First-principles data

Within rev-vdW-DF2, NiCuSb2 [P-3m1] (-1% biaxial strain in the (11-20) plane) is found to have an electronic DOS in a window of about ±0.2 eV centered on the Fermi energy of 0.409 states/eV per atom, an average Fermi velocity of 6.936 10⁵ m/s, an E_strained − E_unstrained of 1.839 meV per atom and a half-trace of the in-plane stress tensor (compression negative) of -1.546 GPa.